Calculations on the ligand transfer Cl* + Hhfac → hfac* + HCl, which hands hfac to a top La atom (originally bonded to 8 Cl) on LaCl3(10-10) (1.96 nm² cell) with ωB97M-V//r²SCAN+rVV10 (remark: not checked against measurements) yield an adsorption energy before reaction (negative if bound) of -1.08 eV, an overall reaction energy, separated reactants to separated products of -0.21 eV, an energy of the adsorbed products relative to the separated reactants, before desorption of -0.46 eV and an E_des(product) of 0.25 eV.
With RPBE//r²SCAN+rVV10, we obtain for the reaction N2H4(g) → NH2* + NH2* (dissociative adsorption; NH2 goes to the N atom and NH2 to the In atom) at two bonded surface atoms (bare In and bare N) on clean InN(10-10) surface (1.61 nm² slab cell) (remark: not checked against measurements) an adsorption energy before reaction (negative if bound) of -1.03 eV and an E_rxn (product vs. separated reactants) of -1.37 eV.